Calculated properties

[r²SCAN] low-density a-InGaZnO4 (ρ = 5.53 g/cm³), O atom (bonded to 3 In and 1 Zn; 3.03 Å from the defect) at interstitial H (charge +1; as a hydroxyl; nearest metals Zn at 2.4 Å, Zn at 2.5 Å, Zn at 2.7 Å, In at 3.1 Å and Ga at 3.4 Å) (remark: not checked against measurements; a learned potential made the glass; includes a lasting rearrangement of the glass; without the cell's charged background, about 0.2 eV higher per unit of positive charge; with the core hole its sign may differ): O 1s BE shift (initial state only) vs. mean O BE of the defect-free film = 0.54 eV, initial-state chemical shift of the O 1s XPS binding energy from the same atom's defect-free value = 0.27 eV